When dissociative electron attachment to gas-phase Rh(PF₃)₄ producing Rh(PF₃)₃⁻ and PF₃ is calculated with PBE0-D3(BJ)//ωB97X-D3(BJ) (remark: not checked against measurements), the thermodynamic threshold (T = 0 K) is -1.75 eV.
We ran PBE0-D3(BJ)//ωB97X-D3(BJ) on H⁻ formation from gaseous HfH₂F by electron-induced ion-pair dissociation, leaving HfHF⁺ (remark: not checked against measurements; a structure keeps a stray imaginary mode) and found that its thermodynamic threshold (T = 0 K) is 9.70 eV.
We ran B2GP-PLYP-D3(BJ)//ωB97X-D3(BJ) on the gas-phase dissociative ionization e⁻ + GaMeCl2 → GaMeCl⁺ + Cl + 2 e⁻ (remark: not checked against measurements) and found that its thermodynamic threshold (T = 0 K) is 11.30 eV.
We ran r²SCAN-D4//ωB97X-D3(BJ) on the gas-phase ion-pair formation e⁻ + SnCl(NMe2)2 → Sn(NMe2)2⁺ + Cl⁻ + e⁻ (remark: not checked against measurements) and found that its thermodynamic threshold (T = 0 K) is 5.87 eV.
When the gas-phase ion-pair formation e⁻ + SiH3(NSi2H6) → SiH3⁻ + NSi2H6⁺ (rearranged) + e⁻ is calculated with ωB97M-V//ωB97X-D3(BJ) (remark: not checked against measurements), the thermodynamic threshold (T = 0 K) is 8.97 eV.
We ran r²SCAN-D4//ωB97X-D3(BJ) on the gas-phase electron-impact dissociative ionization WOCl₄ + e⁻ → O⁺ + WCl₄ + 2e⁻ (remark: not checked against measurements) and found that its thermodynamic threshold (T = 0 K) is 20.05 eV.
We ran B2GP-PLYP-D3(BJ)//ωB97X-D3(BJ) on the electron-attachment-induced cleavage of vapor-phase ScCl₂I into neutral ScCl₂ and the atomic iodine anion (remark: not checked against measurements) and found that its thermodynamic threshold (T = 0 K) is 0.99 eV.
When the gas-phase ion-pair formation e⁻ + InMeI → InI⁺ + CH3⁻ + e⁻ is calculated with CCSD(T)//ωB97X-D3(BJ) (remark: not checked against measurements), the thermodynamic threshold (T = 0 K) is 9.33 eV.
When the gas-phase dissociative ionization e⁻ + GeH2(NHMe2) → GeH(NHMe2)⁺ + H + 2 e⁻ is calculated with PBE0-D3(BJ)//ωB97X-D3(BJ) (remark: not checked against measurements), the thermodynamic threshold (T = 0 K) is 9.02 eV.
We ran PBE0-D3(BJ)//ωB97X-D3(BJ) on the gas-phase dissociative ionization e⁻ + WH2Cl3 → WH2Cl2⁺ + Cl + 2 e⁻ (remark: not checked against measurements; a structure keeps a stray imaginary mode) and found that its thermodynamic threshold (T = 0 K) is 11.79 eV.
We ran B2GP-PLYP-D3(BJ)//ωB97X-D3(BJ) on the gas-phase dissociative ionization e⁻ + AlMe3(OMe2) → AlMe3⁺ + Me2O + 2 e⁻ (remark: not checked against measurements) and found that its thermodynamic threshold (T = 0 K) is 9.69 eV.
When the gas-phase dissociative ionization e⁻ + CuCp(N2) → Cu(N2)⁺ + Cp + 2 e⁻ is calculated with ωB97M-V//ωB97X-D3(BJ) (remark: not checked against measurements), the thermodynamic threshold (T = 0 K) is 10.00 eV.
When the gas-phase dissociative ionization e⁻ + Ir(Me-amd)(C2H4) → Ir(Me-amd) + C2H4⁺ + 2 e⁻ (Me-amd: N,N'-dimethylacetamidinato) is calculated with PBE0-D3(BJ)//ωB97X-D3(BJ) (remark: not checked against measurements), the thermodynamic threshold (T = 0 K) is 12.93 eV.
When the gas-phase reaction e + TiH₃Cl → TiH₃⁺ + Cl + 2e with rearrangement of the fragment ion is calculated with PBE0-D3(BJ)//ωB97X-D3(BJ) (remark: not checked against measurements), the thermodynamic threshold (T = 0 K) is 11.44 eV.
When the gas-phase dissociative electron attachment e⁻ + IrCp(CO)(CNMe) → IrCp(CNMe)⁻ + CO (CNMe: methyl isocyanide) is calculated with ωB97M-V//ωB97X-D3(BJ) (remark: not checked against measurements), the thermodynamic threshold (T = 0 K) is 1.54 eV.
We ran CCSD(T)//ωB97X-D3(BJ) on the electron-attachment-induced cleavage of vapor-phase ClNO₂ into neutral ClNO and the atomic oxygen anion (remark: not checked against measurements) and found that its thermodynamic threshold (T = 0 K) is 1.50 eV.
When the gas-phase ion-pair formation e⁻ + YCl3(OH2) → YCl2(OH2)⁺ + Cl⁻ + e⁻ is calculated with PBE0-D3(BJ)//ωB97X-D3(BJ) (remark: not checked against measurements), the thermodynamic threshold (T = 0 K) is 7.68 eV.
We ran r²SCAN-D4//ωB97X-D3(BJ) on the gas-phase ion-pair formation e⁻ + AuMe(PH3) → AuMe⁻ + PH3⁺ + e⁻ (remark: not checked against measurements) and found that its thermodynamic threshold (T = 0 K) is 10.53 eV.
When the gas-phase dissociative electron attachment e⁻ + AlMe2(vinyl) → AlMe(vinyl)⁻ + CH3 is calculated with ωB97M-V//ωB97X-D3(BJ) (remark: not checked against measurements), the thermodynamic threshold (T = 0 K) is 2.59 eV.
We ran PBE0-D3(BJ)//ωB97X-D3(BJ) on the gas-phase ion-pair formation e⁻ + SiCl3(OiPr) → SiCl2(OiPr)⁺ + Cl⁻ + e⁻ (remark: not checked against measurements) and found that its thermodynamic threshold (T = 0 K) is 8.32 eV.
We ran ωB97M-V//ωB97X-D3(BJ) on Br⁻ formation from gaseous SiHClBrI by electron-induced ion-pair dissociation, leaving SiHClI⁺ (remark: not checked against measurements) and found that its thermodynamic threshold (T = 0 K) is 8.11 eV.
When the gas-phase dipolar dissociation e⁻ + YCl₃(OH₂) → YCl₃⁻ + H₂O⁺ + e⁻ is calculated with CCSD(T)//ωB97X-D3(BJ) (remark: not checked against measurements), the thermodynamic threshold (T = 0 K) is 12.19 eV.
We ran B2GP-PLYP-D3(BJ)//ωB97X-D3(BJ) on the gas-phase dissociative electron attachment e⁻ + VO(OiPr) → V(OiPr) + O⁻ (remark: not checked against measurements) and found that its thermodynamic threshold (T = 0 K) is 5.31 eV.
When the gas-phase dissociative ionization e⁻ + GaMe(NCO) → Ga(NCO) + CH3⁺ + 2 e⁻ is calculated with ωB97M-V//ωB97X-D3(BJ) (remark: not checked against measurements), the thermodynamic threshold (T = 0 K) is 10.61 eV.